DFT results

We ran PBEsol on Mg3TiRh4 (space group P4/mmm) (remark: without LO-TO splitting) and found that its highest optical phonon frequency at Γ is 347 cm⁻¹.

When Pt₈Mn (space group I4/mmm) (under +6.75% shear between [100] and [001]) is calculated with r2SCAN (remark: without LO-TO splitting), the highest optical phonon frequency at Γ is 233 cm⁻¹.

We ran MACE-MPA-0 (machine-learned potential) on Al₂Ru₂Ge (space group P3̄m1) (remark: without LO-TO splitting) and found that its highest optical phonon frequency at Γ is 319 cm⁻¹.

We ran HSE06 on La3CoSn (space group Pm-3m) (-1.6% biaxial strain in the (111) plane) (remark: without LO-TO splitting) and found that its highest optical phonon frequency at Γ is 133 cm⁻¹.

When ThLaN₂I (space group P2₁/m) (at 3 GPa) is calculated with HSE06 (remark: without LO-TO splitting), the highest optical phonon frequency at Γ is 626 cm⁻¹.

We ran r2SCAN on Mg5SSe4 (space group Immm) (at 2 GPa) (remark: without LO-TO splitting) and found that its highest optical phonon frequency at Γ is 329 cm⁻¹.

When IrCoZr₂La (space group Cmcm) is calculated with PBEsol (remark: without LO-TO splitting), the highest optical phonon frequency at Γ is 252 cm⁻¹.

When Zr₃ScC (space group Pm3̄m) is calculated with PBEsol (remark: without LO-TO splitting), the highest optical phonon frequency at Γ is 524 cm⁻¹.

When YLaRbKTe₄ (space group P2/m) (under biaxial strain of +0.8% in the (001) plane) is calculated with PET-OMat-S (machine-learned potential) (remark: without LO-TO splitting), the highest optical phonon frequency at Γ is 154 cm⁻¹.

When HfKF₅ (space group Immm) is calculated with BLYP+U (remark: without LO-TO splitting), the highest optical phonon frequency at Γ is 577 cm⁻¹.

When Ag₃LiY₂Ba₂ (space group I4mm) ([001] axis strained uniaxially by -1.5%) is calculated with HSE06 (remark: without LO-TO splitting), the highest optical phonon frequency at Γ is 288 cm⁻¹.

We ran r2SCAN on LaLuNb2O8 (space group Cm) (+1% biaxial strain in the (001) plane) (remark: without LO-TO splitting) and found that its highest optical phonon frequency at Γ is 862 cm⁻¹.

When TaCu2 (space group P6/mmm) is calculated with HSE06 (remark: without LO-TO splitting), the highest optical phonon frequency at Γ is 242 cm⁻¹.

When Sn₂LaKO₆ (space group C2/m) is calculated with PBEsol (remark: without LO-TO splitting), the highest optical phonon frequency at Γ is 725 cm⁻¹.

When Al₃B₂As₄Sb (space group R3m) is calculated with PBEsol (remark: without LO-TO splitting), the highest optical phonon frequency at Γ is 634 cm⁻¹.

When MoCs₂OF₅ (space group I4mm) (under biaxial strain of -3.6% in the (001) plane) is calculated with PBEsol (remark: without LO-TO splitting), the highest optical phonon frequency at Γ is 931 cm⁻¹.